Formula; System; Theory; Remark; Initial-state contribution to the Te 3d XPS binding-energy shift from the pristine crystal, averaged over 2 atoms 6.0 Å from the defect centre [eV]; Initial-state Te 3d core-level binding energy shift relative to the pristine crystal, averaged over 2 atoms at 6.1 Å from the defect center (lower value of 2 inequivalent site types at that distance) [eV]; Te 3d BE shift vs. defect-free bulk in the initial-state approximation (single atom 6.1 Å from the defect centre, higher-valued of 2 environments at this distance) [eV]; Te 3d E_B(defective) − E_B(pristine) in the initial-state picture for an atom 6.9 Å from the defect centre [eV]; Te 3d E_B(defective) − E_B(pristine) in the initial-state picture for an atom 7.1 Å from the defect centre [eV]
sphalerite-type cadmium telluride; pair made of As at the Te position and Cl at the Te position, net charge 0 e; r2SCAN; such values missed their lab check, which had only other elements; 0.09; -0.11; 0.12; 0.10; -0.12